Computed values

Compound & System & Theory & Remark & Result \\
\hline
the reaction RhF6* → RhF5* + F* on Rh(111) precovered with 6.0 CH3 per nm² & 1.01 nm² cell & harmonic transition-state theory on optB88-vdW//rev-vdW-DF2 & the same calculation in rev-vdW-DF2 missed its lab check on clean surfaces' barriers; the search may have missed a lower arrangement of the layer; may be too fast, as any rise to the separated fragments isn't counted & log10 of the forward rate constant in s⁻¹ (200 °C) 6.1; log10 of the forward rate constant in s⁻¹ (300 °C) 7.2; log10 of the forward rate constant in s⁻¹ (400 °C) 8.0 \\
the reaction Al(CH3)3Cl* + MoCl4* → Al(CH3)2Cl* + Mo(CH3)Cl4* on Mo(111) & - & harmonic transition-state theory on rev-vdW-DF2 & this method missed its lab check on barriers; the path may rise further; the barrier may be far too high, as the path may not begin at the reactant's lowest pose; only an estimate, as no saddle converged; further bonds break past the saddle & log10 of the forward rate constant in s⁻¹ (200 °C, per site at unit coverages) 5.7; log10 of the forward rate constant in s⁻¹ (300 °C, per site at unit coverages) 6.8; log10 of the forward rate constant in s⁻¹ (400 °C, per site at unit coverages) 7.6; log10 of the backward rate constant in s⁻¹ (300 °C, per site at unit coverages) -5.3 \\
dissociation of adsorbed AlH$_2$(acac) into adsorbed AlH$_2$ and adsorbed acetylacetonate on the (111) surface of Ir & acac: acetylacetonate & harmonic transition-state theory on optB88-vdW//rev-vdW-DF2 & the same calculation in rev-vdW-DF2 missed its lab check on barriers; a bond is so stretched that an adsorbate may be little more than its pieces; the barrier may be far too high, as the path may not begin at the reactant's lowest pose & log10 of the forward rate constant in s⁻¹ (200 °C) -14.6; log10 of the forward rate constant in s⁻¹ (300 °C) -10.1; log10 of the forward rate constant in s⁻¹ (400 °C) -6.9; log10 of the backward rate constant in s⁻¹ (300 °C, per site at unit coverages) 4.6 \\
SiI$_3$CH$_3$(ads) → SiI$_2$CH$_3$(ads) + I(ads) on tetragonal MoSi$_2$(110) (Mo/Si termination) & - & harmonic transition-state theory on RPBE//rev-vdW-DF2 & the saddle has no imaginary mode on a rigid slab; the barrier may be too low, as DFT didn't follow the whole path; an earlier saddle may be higher & log10 of the forward rate constant in s⁻¹ (200 °C) 9.4; log10 of the forward rate constant in s⁻¹ (300 °C) 10.0; log10 of the forward rate constant in s⁻¹ (400 °C) 10.4; log10 of the backward rate constant in s⁻¹ (300 °C, per site at unit coverages) 2.7; log10 of the reaction probability per collision from the gas (300 °C) 0.0 \\
reaction Al(CH3CH(CH2)CH3)2(hfac)* → Al(CH3CH(CH2)CH3)(hfac)* + CH3CH(CH2)CH3* on Al/Cu-terminated η2-CuAl(001) (axes b < c < a) & hfac: hexafluoroacetylacetonate & harmonic transition-state theory on optB88-vdW//rev-vdW-DF2 & the same calculation in rev-vdW-DF2 missed its lab check on barriers; an earlier saddle may be higher & log10 of the forward rate constant in s⁻¹ (200 °C) 11.4; log10 of the forward rate constant in s⁻¹ (300 °C) 11.6; log10 of the forward rate constant in s⁻¹ (400 °C) 11.7; log10 of the backward rate constant in s⁻¹ (300 °C, per site at unit coverages) 4.1; log10 of the reaction probability per collision from the gas (300 °C) 0.0 \\
reaction Ni(CH2CHCH2)(Cp)* → Ni(CH2CHCH2)* + (Cp)* on Al/Ni-terminated NiAl(110) precovered with 3.0 (Cp) per nm² & supercell area of 1.64 nm² & harmonic transition-state theory on optB88-vdW//rev-vdW-DF2 & the same calculation in rev-vdW-DF2 missed its lab check on clean surfaces' barriers; the barrier may be too high, as the path starts above the reactants' lowest state; DFT didn't follow the whole path; may be too fast, as any rise to the separated fragments isn't counted & log10 of the forward rate constant in s⁻¹ (200 °C) -10.8; log10 of the forward rate constant in s⁻¹ (300 °C) -6.7; log10 of the forward rate constant in s⁻¹ (400 °C) -3.9; log10 of the reaction probability per collision from the gas (300 °C, if the layer doesn't block it) -18.1 \\
SiIN(C(CH$_3$)(NCH(CH$_3$)$_2$))(CH(CH$_3$)$_2$)* → iPr-amd* + SiI* on the Co/Si-terminated CoSi$_2$(110) surface & iPr-amd: N,N'-diisopropylacetamidinate & harmonic transition-state theory on rev-vdW-DF2 & this method missed its lab check on barriers; no saddle, as the path falls straight to the products & log10 of the forward rate constant in s⁻¹ (200 °C) 9.3; log10 of the forward rate constant in s⁻¹ (300 °C) 9.8; log10 of the forward rate constant in s⁻¹ (400 °C) 10.1; log10 of the backward rate constant in s⁻¹ (300 °C, per site at unit coverages) 3.2 \\
Ru(CO)$_4$* → Ru(CO)$_3$* + CO* on Al-terminated RuAl(100) with 14.9 preadsorbed Al atoms/nm² & supercell area of 1.07 nm² & harmonic transition-state theory on rev-vdW-DF2 & this method missed its lab check on clean surfaces' barriers; the layer is metastable; may be too fast, as any rise to the separated fragments isn't counted & log10 of the forward rate constant in s⁻¹ (200 °C) 12.1; log10 of the forward rate constant in s⁻¹ (300 °C) 12.2; log10 of the forward rate constant in s⁻¹ (400 °C) 12.2; log10 of the reaction probability per collision from the gas (300 °C) 0.0 \\
the reaction RuF5* → RuF4* + F* on Ru(0001) precovered with 4.9 C2H5 per nm² & 1.02 nm² cell & harmonic transition-state theory on RPBE//rev-vdW-DF2 & the layer rearranges into a higher form than its reference, and a lower one may exist; the layer has a lower arrangement that the search missed; the search may have missed a lower arrangement of the layer; may be too fast, as any rise to the separated fragments isn't counted; further bonds break past the saddle & log10 of the forward rate constant in s⁻¹ (200 °C) 11.6; log10 of the forward rate constant in s⁻¹ (300 °C) 11.9; log10 of the forward rate constant in s⁻¹ (400 °C) 12.1 \\
reaction Ti(CH3)Cl3* → TiCl3* + CH3* on Al-terminated γ-TiAl(110) precovered with 17.5 Al per nm² & supercell area of 1.37 nm² & harmonic transition-state theory on r2SCAN+rVV10//rev-vdW-DF2 & the same calculation in rev-vdW-DF2 missed its lab check on clean surfaces' barriers; the path may rise further; only an estimate, as no saddle converged; the slab's lower magnetic state isn't used; may be too fast, as any rise to the separated fragments isn't counted & log10 of the forward rate constant in s⁻¹ (200 °C) 11.8; log10 of the forward rate constant in s⁻¹ (300 °C) 11.9; log10 of the forward rate constant in s⁻¹ (400 °C) 12.0; log10 of the reaction probability per collision from the gas (300 °C) -0.9 \\
decomposition of adsorbed SiI$_2$N(CH$_3$)$_2$ to adsorbed SiIN(CH$_3$)$_2$ and adsorbed I on silicon-terminated HfSi(210) (indexed with b < c < a) & - & harmonic transition-state theory on RPBE//rev-vdW-DF2 & no saddle, as the path falls straight to the products & log10 of the forward rate constant in s⁻¹ (200 °C) 11.8; log10 of the forward rate constant in s⁻¹ (300 °C) 12.0; log10 of the forward rate constant in s⁻¹ (400 °C) 12.1; log10 of the backward rate constant in s⁻¹ (300 °C, per site at unit coverages) 10.7 \\
surface reaction cyclo[C(CH$_3$)CH$_2$CH$_2$CH$_2$CH]* -> cyclo[C(CH$_3$)CH$_2$CH$_2$CHCH]* + H* on the (110) face of D0₂₃ ZrAl$_3$, Al-terminated & - & harmonic transition-state theory on optB88-vdW//rev-vdW-DF2 & the same calculation in rev-vdW-DF2 missed its lab check on barriers & log10 of the forward rate constant in s⁻¹ (200 °C) 2.5; log10 of the forward rate constant in s⁻¹ (300 °C) 4.3; log10 of the forward rate constant in s⁻¹ (400 °C) 5.6; log10 of the backward rate constant in s⁻¹ (300 °C, per site at unit coverages) 3.7; log10 of the reaction probability per collision from the gas (300 °C) -5.3 \\
surface reaction CH2C(O)CHCHCHC(ads) + O(ads) → CH2C(O)CCHCHC(ads) + OH(ads) on Pt(111) & - & harmonic transition-state theory on rev-vdW-DF2 & this method missed its lab check on barriers & log10 of the forward rate constant in s⁻¹ (200 °C, per site at unit coverages) 2.3; log10 of the forward rate constant in s⁻¹ (300 °C, per site at unit coverages) 4.3; log10 of the forward rate constant in s⁻¹ (400 °C, per site at unit coverages) 5.7; log10 of the backward rate constant in s⁻¹ (300 °C, per site at unit coverages) 4.7 \\